Calculated properties

Crystal  Case  Theory  Remark  ¹⁷O quadrupole coupling constant (C_Q) [MHz]  EFG asymmetry parameter η
amorphous indium gallium zinc oxide with an atomic ratio of In:Ga:Zn = 10:1:1  O atom (bonded to 2 In and 1 Ga at 1.92 to 2.13 Å), defect-free, melt-quenched sample 6  r2SCAN  such values missed their lab check; a learned potential made the glass; the sign means little, as η is near 1  4.33  0.91